DFT results

Task: estimate the mTASK result for a CaNbBi₂O₈(010) slab (Cmmm) (7.1 Å film).
Answer: work function Φ 5.61 eV

Task: estimate the GGA-PBEsol result for Zr₂O (P3̄1m).
Answer: mean density of states in a window of roughly ±0.4 eV centred on E_F 0.530 states/eV per atom

Q: What does BEEF-vdW give for a Rb₂VCl₃F(100) slab (Immm) (10.5 Å film) (remark: not the ground state)?
A: The ionization potential (IP) is 2.79 eV.

Task: estimate the r2SCAN+rVV10 result for ZrTi₂V₃C₆ (C2/m).
Answer: mean density of states in a window of roughly ±0.4 eV centred on E_F 0.396 states/eV per atom

Task: estimate the GGA-PBEsol result for Ca₃Ag₂Ge₄ (C2/m).
Answer: mean density of states in a window of roughly ±0.4 eV centred on E_F 0.392 states/eV per atom

Q: What does GGA-PBEsol give for a neutral Ti-on-Mo antisite (Ti_Mo) in Ti₃MoAl₂ (P3̄m1) (54-atom cell)?
A: The mean density of states in a window of roughly ±0.4 eV centred on E_F is 0.660 states/eV per atom.

Task: estimate the r2SCAN+rVV10 result for a Ge-for-Zn substitution (Ge_Zn) in ZnGa₂O₄ spinel (1 in 4).
Answer: substitution energy 3.07 eV

Q: What does GGA-PBEsol give for Cr substituting for Mn in stannite-type CuMn2InSe4 (I-42m) (1 in 8)?
A: The total magnetic moment per cell is 1 Bohr magnetons and the maximum site-projected spin moment is 4.013 Bohr magnetons.

Q: What does PBEsol+DMFT give for IrNi₇ (Fm3̄m)?
A: The maximum PM-phase persistent d-shell moment is 0.456 Bohr magnetons and the max. instantaneous d moment is 1.051 Bohr magnetons.

Q: What does r²SCAN give for a neutral vacant Au site (Va_Au) (next to 6 Ag and 6 Au) in Au₂Ag₇InSn₂ (P3m1) (48-atom cell, from the pure elements)?
A: The defect formation enthalpy ΔH_f is 0.72 eV.

Q: What does r2SCAN+D3(BJ)-ATM give for a neutral O interstitial in Cs2ZrSe3 (Cmcm) (24-atom cell, from the pure elements)?
A: The defect formation enthalpy ΔH_f is -1.26 eV.

Task: estimate the HSE06 result for an Al-for-B substitution (Al_B) (3-fold site) in YNiB₄ (I4/mmm) (1 in 16).
Answer: mean density of states in a window of roughly ±0.4 eV centred on E_F 0.205 states/eV per atom

Q: What does HSE06+D3(BJ) give for Ga3BiSb2Se6Te3 (P31m)?
A: The mean density of states in a window of roughly ±0.4 eV centred on E_F is 0.064 states/eV per atom.

Q: What does GGA-PBEsol give for the (110) surface of Nb2VW (Fm-3m) (4.5 Å film)?
A: The mean density of states in a window of roughly ±0.2 eV centred on E_F is 1.586 states/eV per atom.

Task: estimate the GGA-PBEsol result for a CdAs₂(001) slab (P4₁2₁2) (15.5 Å film).
Answer: CBM depth below vacuum 3.54 eV

Task: estimate the BEEF-vdW result for the (100) surface of PtNi3Al4 (I4/mmm) (10.3 Å film) (remark: doubtful: it includes the strain energy of another functional's geometry).
Answer: γ_surf 1.51 J m-2

Task: estimate the r²SCAN result for a Ti-for-vanadium substitution (Ti_V) (13-fold site) in a sheet of V₃S₂ (16.7% Ti).
Answer: vertical height h between the lowest and highest atoms 4.918 Å, mean dopant–neighbour distance over the 13 closest atoms 2.756 Å and ΔA_atom/A_atom 2.045 %

Task: estimate the LDA result for a neutral vacant Sr site (Va_Sr) in Sr₂TiRuO₆ (Fm3̄m) (40-atom cell).
Answer: mean density of states in a window of roughly ±0.4 eV centred on E_F 0.488 states/eV per atom, degree of spin polarisation around E_F -1.98 %, total magnetic moment per cell 3.261 Bohr magnetons and maximum site-projected spin moment 0.504 Bohr magnetons

Task: estimate the GGA-PBEsol result for an YFe₄Sn₆(001) slab (I4̄2m) (4.7 Å film).
Answer: work function Φ 4.17 eV

Q: What does r²SCAN give for IrCoZn6 (Pmm2)?
A: The mean density of states in a window of roughly ±0.4 eV centred on E_F is 0.410 states/eV per atom.

Q: What does r²SCAN give for W3Ga (Pm-3n)?
A: The lattice parameter a is 4.972 Å, the density is 16.79 g cm⁻³, the mean nearest-neighbour (NN) spacing is 2.559 Å and the avg. distance from W to its 14 NNs is 2.889 Å.

Task: estimate the mBEEF result for TaGe₂ (P3₂12).
Answer: mean density of states in a window of roughly ±0.4 eV centred on E_F 0.323 states/eV per atom

Task: estimate the HSE06 result for a neutral vacant Rb site (Va_Rb) in Rb₂AgCl₇ (C2/m) (40-atom cell) (remark: doubtful: the result may have an error that comes from the set-up or the analysis).
Answer: computed max. energy gap near E_F 1.493 eV

Task: estimate the PBEsol+SOC result for a V₂Mo₂Al₃(0001) slab (R3̄m) (18.4 Å film).
Answer: mean density of states in a window of roughly ±0.2 eV centred on E_F 0.790 states/eV per atom